Within PBEsol, tetragonal Ga2ScLaO6 (P4/mmm) is found to have a volume per atom of 11.2 Å³/atom.

Within GFN1-xTB (tight binding), monoclinic GeSi2N4 (Pm) (uniaxially strained by -1% along [001]) is found to have a volume per atom of 11.8 Å³/atom.

hexagonal Zn3Ag (P-6m2) was studied in optB88-vdW, where its volume per atom equals 16.0 Å³/atom.

Within rev-vdW-DF2, monoclinic ordered MoS0.25Te1.75 (Pm) is found to have a volume per atom of 24.5 Å³/atom.